Formula	System	Theory	Remark	abs. IP polar displacement, cations vs. anions, film center [Å]	Magnitude of the out-of-plane cation–anion polar displacement at the film center [Å]
t-HfO₂ (110) slab in vacuum (P42/nmc, 6 cation layers)	indexed on a 3.6 × 3.6 × 5.2 Å cell, with 1 NH3 taken up on each face per 26 Å² cell	r2SCAN+rVV10	not checked against measurements; it may have no barrier to the lower form; only metastable	0.026	0.000
t-Hf₀.₅Zr₀.₅O₂ (100) slab in vacuum (P42/nmc, 8 cation layers)	indexed on a 3.6 × 3.6 × 5.2 Å cell, Hf and Zr in alternate planes, with 1 × (3 O replaced by 2 N) on each face per 37 Å² cell	r2SCAN+rVV10	not checked against measurements; it may have no barrier to the lower form; only metastable	0.036	0.017